## F-containing a-HfO2 after O → 2 F exchange at 5.0 O/nm² (rearranged structure), reaction O(surface) + F2(g) → 2 F(surface) + 1/2 O2(g), 1.20 nm² cell
RPBE//r2SCAN+rVV10 results
remark: not checked against measurements; a rebuilt layer, which a real surface needn't reach; one patch of a glass that a learned potential made
integral reaction energy at this coverage, averaged from zero coverage: -4.10 eV

## S adsorbed on clean Cu(111), coverage 18.2 nm⁻², reaction 1/2 S2(g) → S(surface), 0.66 nm² cell
rev-vdW-DF2//r2SCAN+rVV10 results
remark: r2SCAN+rVV10 missed its lab check; a rebuilt layer, which a real surface needn't reach
integral reaction energy at this coverage, averaged from zero coverage: -1.37 eV
coverage-averaged reaction energy, 13.7 nm⁻² → this coverage: -1.00 eV

## rearranged NH2- and NH-terminated amorphous Si3N4 surface in which 2.6 NH2 groups per nm² have been replaced by fluorine, reaction NH2(surface) + HF(g) → F(surface) + NH3(g), 1.16 nm² cell
r2SCAN+rVV10 results
remark: not checked against measurements; its edge-sharing tetrahedra may be unusually reactive; one patch of a glass that a learned potential made
integral reaction energy at this coverage, averaged from zero coverage: -0.99 eV
coverage-averaged reaction energy, 1.7 nm⁻² → this coverage: -0.90 eV

## initially bare bixbyite In2O3(111), after adsorbing 2.3 H per nm², reaction H(g) → H(surface), 1.78 nm² cell
rev-vdW-DF2//r2SCAN+rVV10 results
remark: not checked against measurements; electrons probably enter the slab's conduction band, so it's sensitive to the cell and method
integral reaction energy at this coverage, averaged from zero coverage: -3.06 eV

## Si(100)-(2×1), with one H on each dimer atom, after replacing 1.7 H per nm² by F, reaction H(surface) + 1/2 F2(g) → F(surface) + 1/2 H2(g), 1.18 nm² cell
RPBE//r2SCAN+rVV10 results
remark: r2SCAN+rVV10 missed its lab check on metals
integral reaction energy at this coverage, averaged from zero coverage: -3.55 eV

## chlorine-exchanged hydroxylated α-Al2O3(0001) (15.3 bridging OH nm⁻², 5.1 nm⁻² of them replaced by Cl), reaction OH(surface) + 1/2 Cl2(g) → Cl(surface) + 1/2 O2(g) + 1/2 H2(g), 1.37 nm² cell
rev-vdW-DF2//r2SCAN+rVV10 results
remark: not checked against measurements; a rebuilt layer, which a real surface needn't reach
integral reaction energy at this coverage, averaged from zero coverage: 1.83 eV

## O adsorbed on clean Ru(10-10), coverage 1.1 nm⁻², reaction 1/2 O2(g) → O(surface), 0.92 nm² cell
r2SCAN+rVV10 results
remark: this method missed its lab check; its electronic state is in doubt; r2SCAN+rVV10's magnetism here may be an artefact
integral reaction energy at this coverage, averaged from zero coverage: -2.87 eV

## slab of AlN(0001) passivated with NH2 on ¾ of its uppermost Al atoms and NH3 on the remaining ¼, after one-for-one replacement of NH2 by F to a coverage of 9.0 F/nm², reaction NH2(surface) + 1/2 F2(g) → F(surface) + 1/2 N2(g) + H2(g), 1.00 nm² cell
HSE06//r2SCAN+rVV10 results
remark: not checked against measurements; the polar slab has an unscreened field
integral reaction energy at this coverage, averaged from zero coverage: -3.23 eV

## initially bare MgO(100), after replacing 5.7 O per nm² by 2 F each, reaction O(surface) + F2(g) → 2 F(surface) + 1/2 O2(g), 1.41 nm² cell
rev-vdW-DF2//r2SCAN+rVV10 results
remark: not checked against measurements; a rebuilt layer, which a real surface needn't reach
integral reaction energy at this coverage, averaged from zero coverage: -5.15 eV

## initially clean Ge(100)-p(2×2) with buckled dimers after adsorption of 4.7 Cl atoms per nm², reaction HCl(g) → Cl(surface) + 1/2 H2(g), 1.28 nm² cell
rev-vdW-DF2//r2SCAN+rVV10 results
remark: r2SCAN+rVV10 missed its lab check on metals
integral reaction energy at this coverage, averaged from zero coverage: -1.12 eV

## slab of Si0.5Ge0.5(100)-(2×1) with each dimer atom's dangling bond saturated by one Cl and a further 6.5 O atoms adsorbed per nm², reaction 1/2 O2(g) → O(surface), 1.23 nm² cell
HSE06//r2SCAN+rVV10 results
remark: r2SCAN+rVV10 missed its lab check on metals; a rebuilt layer, which a real surface needn't reach; one random arrangement of the alloy
integral reaction energy at this coverage, averaged from zero coverage: -3.67 eV
coverage-averaged reaction energy, 3.3 nm⁻² → this coverage: -3.72 eV

## initially clean anatase TiO2(101) after substitution of 5.2 O atoms per nm², each by 2 F, reaction O(surface) + 2 HF(g) → 2 F(surface) + H2O(g), 1.16 nm² cell
r2SCAN+rVV10 results
remark: not checked against measurements
integral reaction energy at this coverage, averaged from zero coverage: -1.53 eV
coverage-averaged reaction energy, 3.4 nm⁻² → this coverage: -1.51 eV

## structurally rearranged OH-functionalized amorphous SiO2 surface following OH-to-F ligand exchange at 2.8 nm⁻², reaction OH(surface) + 1/2 F2(g) → F(surface) + 1/2 O2(g) + 1/2 H2(g), 1.45 nm² cell
HSE06//r2SCAN+rVV10 results
remark: not checked against measurements; one patch of a glass that a learned potential made
integral reaction energy at this coverage, averaged from zero coverage: -0.66 eV

## reconstruction of the clean β-phase Ga2O3 (010) face, after HCl adsorption (5.1 molecules nm⁻²), reaction HCl(g) → HCl(surface, split or whole), 1.37 nm² cell
RPBE//r2SCAN+rVV10 results
remark: not checked against measurements; a rebuilt layer, which a real surface needn't reach
integral reaction energy at this coverage, averaged from zero coverage: -1.26 eV
coverage-averaged reaction energy, 2.9 nm⁻² → this coverage: -0.55 eV

## initially bare Al(110), after adsorbing 17.8 Cl per nm², reaction 1/2 Cl2(g) → Cl(surface), 0.90 nm² cell
RPBE//r2SCAN+rVV10 results
remark: r2SCAN+rVV10 missed its lab check; a rebuilt layer, which a real surface needn't reach
integral reaction energy at this coverage, averaged from zero coverage: -1.86 eV
coverage-averaged reaction energy, 13.3 nm⁻² → this coverage: -1.49 eV

## initially bare (10-10) surface of wurtzite ZnO, with 0.7 nm⁻² O each replaced by 2 F, reaction O(surface) + 2 HF(g) → 2 F(surface) + H2O(g), 1.34 nm² cell
HSE06//r2SCAN+rVV10 results
remark: not checked against measurements
integral reaction energy at this coverage, averaged from zero coverage: -1.54 eV

## 4H-SiC(0001) with 1 ML of OH atop Si, after OH-to-F exchange at 3.1 sites per nm², reaction OH(surface) + 1/2 F2(g) → F(surface) + 1/2 O2(g) + 1/2 H2(g), 0.98 nm² cell
rev-vdW-DF2//r2SCAN+rVV10 results
remark: r2SCAN+rVV10 missed its lab check on metals; on the hexagonally stacked one of this polytype's two terraces; the starting surface has a lower form
integral reaction energy at this coverage, averaged from zero coverage: -0.49 eV

## structurally rearranged OH-functionalized amorphous InGaZnO4 surface following OH-to-Br ligand exchange at 6.9 nm⁻², reaction OH(surface) + HBr(g) → Br(surface) + H2O(g), 1.16 nm² cell
RPA@PBEsol//r2SCAN+rVV10 results
remark: not checked against measurements; a rebuilt layer, which a real surface needn't reach; one patch of a glass that a learned potential made
integral reaction energy at this coverage, averaged from zero coverage: -0.50 eV